Calculated properties

1. GeNiPdSi, thin (100)-oriented layer, approximately 8 Å thick, indexed in the ordered unit cell, with Pt on the outermost Ge sites: PBE mean distance to the nearest neighbour 2.339 Å, height between the outermost atoms 6.634 Å, distance from a replaced site to the nearest atom of the rest of the film 2.381 Å
2. La₂N₄O₃Si₃ (P-42₁m, No. 113), (100) surface, 7.8-Å-thick slab: WC ionization energy 3.87 eV
3. tiemannite (mercury selenide), (110) surface, 4.3-Å-thick slab: LDA ionization energy 5.58 eV; vs experiment: HgSe (F-43m): ionisation energy 5.8 eV (photoelectric threshold)
4. InGaSe2 (P2/m): PBE density of states within about 0.4 eV of the Fermi level 0.378 states/eV per atom
5. Ir₃V (Pm-3m, No. 221), (111) surface, 11.0-Å-thick slab: PBEsol work function 5.41 eV
6. C₂GeSi₇Sn₂ (Cm, No. 8): PET-OMat-S (machine-learned potential) formation energy 0.33 eV per atom
7. berndtite (tin disulfide) (P-3m1, No. 164), 2D sheet, 5-layer: PBE0@PBE electron affinity 4.67 eV; vs experiment: SnS2 (P-3m1): electron affinity 4.16 eV (single crystal, 300 K, slight surface contamination, possible band bending, XPS and IPES)
8. C₂NbTa (P3m1, No. 156), vanadium replacing tantalum, on 1 of 9 sublattice sites: PET-OMAD-S (machine-learned potential) substitution energy 0.27 eV
9. CN₃Zr₄ (C2/m, No. 12): SevenNet-l3i5 (machine-learned potential) shear modulus (Hill average) 123.1 GPa, Young's modulus (Hill average) 315.7 GPa, Poisson's ratio (Hill average) 0.282
10. CrPtTe₂ (P-3m1, No. 164), (10-10) surface, 10.9-Å-thick slab: PBEsol (remark: doubtful: the cells may differ in a second way, such as a distortion that only some of them made, so their differences needn't come from the stated change) density of states within about 0.2 eV of the Fermi level 0.454 states/eV per atom, spin polarisation near the Fermi level 24.00 %, largest spin moment on one atom 3.467 μB
11. BiScSeTe2, sheet: HSE06 electron affinity 4.41 eV
12. Cd₂SSe (R3m, No. 160), (11-20) surface, 8.6-Å-thick slab: PBE calculated smallest direct gap 1.502 eV
13. CHf₂N₂V (Imm2, No. 44), (010) surface, 8.9-Å-thick slab: r²SCAN+rVV10 (remark: not the ground state; doubtful) work function 2.91 eV
14. MnMo (Cmmm, No. 65), (010) surface, 8.5-Å-thick slab: MACE-MPA-0 (machine-learned potential) surface energy 2.56 J/m²
15. CdMgSe₂ (I-42d, No. 122), (110) surface, 6.4-Å-thick slab: PBEsol mean distance to the nearest neighbour 2.540 Å, distance between the film's outermost nuclei 4.649 Å, shortest distance between two atoms 2.507 Å
16. CGeSiSn (R3m, No. 160), (11-20) surface, 3.7-Å-thick slab: PBEsol electron affinity 4.12 eV